First-principles data

formula	case	method	remark	infrared intensity (per cell, field normal to the surface) [km/mol]
α-cristobalite SiO2(101) with 4.9 single silanols per nm²	band of the Si-O stretch of O bonded to two Si (mixed with the O-Si stretch of SiH3 bonded to O; one mode per cell) at the reacting site before the step O-SiH3* + H2O → O-SiH2(OH)* + H2 (earlier: SiH3(NiPr2) binds at O-H and loses NiPr2 as HNiPr2), 1.6 nm² cell	r2SCAN+rVV10	not checked against measurements	230
(110)-oriented silicon with hydrogen surface termination outside the reaction site	band of the bend of SiH bonded to Ge and two Si (2 modes per cell) at the reacting site after the step GeH3* → GeH* + H2(g) (at two bonded surface atoms (Ge-GeH3 and Ge-H)), in-plane cell area of 1.3 nm²	rev-vdW-DF2	not checked against measurements; the product may have lower forms	0.8